Simulation summary

## Ba on a SiGe(110) substrate
DFT-r2SCAN results
interface energy: -0.500 J/m²

## vertical In2Se3-tet/Bi2Te2S heterostructure of monolayers
HSE06 with r2SCAN's spin-orbit shift results
theoretical upper sheet's gap: 1.50 eV

## ErSb on ZnS(110)
DFT-r2SCAN results
interface energy: -0.718 J/m²

## I-42d CuGaS2(110) on F-43m ZnTe(110)
r2SCAN+rVV10 with HSE06 band edges results
valence offset (film less substrate): -0.156 eV
conduction offset (film less substrate): -0.00590 eV

## trigonal Ti6O(0001) on top of chalcopyrite CuBS2(103)
r2SCAN+rVV10 results
shortest distance across: 2.18 Å
interface dipole: -0.00892 eV

## Fm-3m RbBr(110) on P3221 SiO2(10-10), fit 3
r2SCAN+rVV10 results
shortest distance across: 2.27 Å
interface dipole: -2.47 eV

## body-centered cubic Nb(100)/cubic NaF(100)
r2SCAN+rVV10 with HSE06 band edges results
remark: this method failed a lab check: a barrier's change between two metals on one substrate
electron barrier: 0.954 eV
hole barrier: 7.88 eV

## orthorhombic HfSi2(021) on top of body-centered cubic V(100)
r2SCAN+rVV10 results
work of separation: 4.05 J/m²
shortest distance across: 2.34 Å
contact potential: 1.06 eV

## tetragonal HfSiS(001) on top of rhombohedral KErS2(10-14)
r2SCAN+rVV10 results
remark: this method failed a lab check: work of separation
work of separation: 0.391 J/m²

## Rh(001) on Sr-ended SrZrO3(010) (orthorhombic perovskite structure)
r2SCAN+rVV10 results
spacing: 2.26 Å

## P21/m TaSe3(10-2) on R-3m NaInSe2(11-20), fit 2
r2SCAN+rVV10 results
remark: this method failed a lab check: work of separation
work of separation: 0.141 J/m²

## P4/mmm MnPt(110) on Cmce BaB2Se6(001)
r2SCAN+rVV10 results
remark: this method failed a lab check: work of separation
work of separation: 1.24 J/m²